compound & space group & system & method & result \\
\hline
TiNiSi$_{2}$ (titanium nickel silicide) & P4/mmm & Pd at the Ni position (PdNi), doped with 12.5% palladium & LDA & density of states within about 0.4 eV of the Fermi level 0.491 states/eV per atom \\
ScFeGe (scandium iron germanide) & P31m & neutral Fe vacancy (VFe), simulation box of 27 atoms & GGA-PBE & density of states within about 0.4 eV of the Fermi level 0.861 states/eV per atom; spin polarisation near the Fermi level -40.16 %; net spin moment of the cell 14.29 μB; largest spin moment on one atom 2.010 μB \\
Nb$_{6}$BiSb (niobium bismuth antimonide) & Pm$\bar{3}$ & neutral Nb antisite on the Bi site (NbBi), simulation box of 32 atoms & r2SCAN+SOC & density of states within about 0.4 eV of the Fermi level 0.734 states/eV per atom \\
NbWS$_{4}$ (niobium tungsten sulfide) & P$\bar{6}$m2 & Cl at the S position (ClS) (next to 3 W), 1/16 substitution & LDA & density of states within about 0.4 eV of the Fermi level 0.372 states/eV per atom \\
Ti$_{2}$NbVSi$_{8}$ (titanium niobium vanadium silicide) & Pmm2 & Ge at the Si position (Ge$_\text{Si}$) (site 1 of 8), doped with 12.5% germanium & LDA & density of states within about 0.4 eV of the Fermi level 0.461 states/eV per atom \\
NbWSe4 & P-6m2 & - & PBE+D3(BJ) & density of states within about 0.4 eV of the Fermi level 0.397 states/eV per atom \\
CGe4Si7 & Cm & neutral Si vacancy (site 1 of 7), 36-atom cell & r²SCAN & density of states within about 0.4 eV of the Fermi level 0.165 states/eV per atom \\
Nb2MoSi6 & C222 & neutral Nb vacancy, 36-atom cell & r²SCAN & density of states within about 0.4 eV of the Fermi level 0.276 states/eV per atom \\